Calculated properties

Ta₁₂Y₄O₃₅S (Cm, No. 8), temperature: 300 by PET-OMAD, anharmonic (SCPH), static frequency at 300 K, on a structure that the potential relaxed and DFT didn't => static SCPH frequency of the lowest zone-center optical mode at 300 K using an MLIP 49 1/cm